crystal, symmetry, case, theory, work function [eV]
LaCo5, "Imma, No. 74", "(010) facet, Co termination above 2 Co", DFT-r2SCAN, 4.82
LaNi, "Cmcm, No. 63", "(010) facet, La termination above Ni", DFT-r2SCAN, 2.32